According to r2SCAN, V substituting for Ta in TaTe4 (P4/mcc) (1 in 8) has a lattice constant a of 6.595 Å, a lattice constant c of 6.981 Å, a mean distance from the doped site to its 8 nearest neighbours of 2.845 Å and a change in volume per atom of -0.146 %.

At the PBEsol level, tetragonal MnAlSi (P4/nmm) shows a lattice constant a of 3.788 Å, a lattice constant c of 5.707 Å, a density of 4.462 g/cm³, a mean distance to the nearest neighbour of 2.427 Å and a shortest distance between two atoms of 2.394 Å.

At the r2SCAN level, Pb substituting for Y in fergusonite YNbO4 (C2/c) (1 in 4) shows a lattice constant a of 7.079 Å, a lattice constant b of 11.07 Å, a lattice constant c of 5.096 Å, a mean distance from the doped site to its 8 nearest neighbours of 2.427 Å and a change in volume per atom of 1.555 %.

According to r2SCAN, Zr substituting for Ni in Ni2SiO4 (Fd-3m) (1 in 16) has a lattice constant a of 8.099 Å, a mean distance from the doped site to its 6 nearest neighbours of 2.107 Å and a change in volume per atom of 2.149 %.

At the r2SCAN level, Hf substituting for Sc in ScRuNiZn (F-43m) (1 in 8) shows a lattice constant a of 6.094 Å, a mean distance from the doped site to its 8 nearest neighbours of 2.637 Å and a change in volume per atom of 0.275 %.

According to PBEsol, a slab model of the (101) surface of Ti3Ir2Pt (approximately 11 Å in thickness, {301}-oriented with respect to the parent tetragonal axes) has a lattice constant a of 2.868 Å, a lattice constant b of 11.15 Å, a mean distance to the nearest neighbour of 2.591 Å and a height between the outermost atoms of 9.886 Å.

At the r2SCAN level, tetragonal LaCu4AsP2 (P4/nmm) shows a lattice constant a of 5.880 Å and a lattice constant c of 7.386 Å.

At the r2SCAN level, Ge_Cr in rocksalt CrN (1 out of 16) (remark: not the ground state) shows a lattice constant a of 4.186 Å, a mean distance from the doped site to its 6 nearest neighbours of 2.043 Å and a change in volume per atom of 0.249 %.

At the r2SCAN level, hexagonal Ta2RhAl3 (P6_3/mmc) shows a lattice constant a of 5.147 Å and a lattice constant c of 7.956 Å.

At the r2SCAN+D3(BJ) level, Sb_Se (site 4 of 6) in trigonal ZrSn4S4Se6 (P3m1) (1 out of 18) shows a lattice constant a of 3.756 Å, a lattice constant c of 30.72 Å, a mean distance from the doped site to its 3 nearest neighbours of 2.903 Å and a change in volume per atom of 0.726 %.

According to r2SCAN, hexagonal Sc7P3 (P6_3mc) has a lattice constant a of 8.970 Å and a lattice constant c of 5.681 Å.

According to r2SCAN, monoclinic Ba2HfSe4 (P2_1/m) has a lattice constant a of 7.460 Å, a lattice constant b of 7.298 Å and a lattice constant c of 9.194 Å.

At the r2SCAN level, tetragonal Nb7Ru (I4/mmm) shows a lattice constant a of 4.603 Å, a lattice constant c of 13.08 Å, a density of 9.005 g/cm³, a mean distance to the nearest neighbour of 2.807 Å and a shortest distance between two atoms of 2.802 Å.

According to r2SCAN, Ti_In (4-fold site) in cubic Pt3In7 (Im-3m) (1 out of 28) has a lattice constant a of 9.485 Å, a mean distance from the doped site to its 4 nearest neighbours of 2.694 Å and a change in volume per atom of -0.597 %.

According to r2SCAN, a vanadium-for-titanium substitution (next to 3 Al, 12 Mn and 1 Ti) in trigonal Ti3Mn8Al (P3m1) (1 out of 9) has a lattice constant a of 4.668 Å, a lattice constant c of 7.713 Å, a mean distance from the doped site to its 16 nearest neighbours of 2.754 Å and a change in volume per atom of -0.578 %.

At the HSE06 level, Sb substituting for Be in BeO (P42/mnm) (1 in 32) shows a lattice constant a of 4.676 Å, a lattice constant c of 2.707 Å, a mean distance from the doped site to its 4 nearest neighbours of 2.179 Å and a change in volume per atom of 4.548 %.